We ran HSE06 on Ni incorporated on the Si sublattice in β-silicon carbide (3C polytype, charge 0, spin 1, about Cs symmetry, nucleus: Si with 4 C at 1.88 to 1.90 Å, 3.1 Å from the atom with the most spin, mean of 2 alike) (remark: the isotropic part lacks core polarization) and found that its A_iso(²⁹Si) is -8.28 MHz and its ²⁹Si anisotropic HFCC A_aniso (A∥ = A_iso + 2A_aniso) is -0.53 MHz.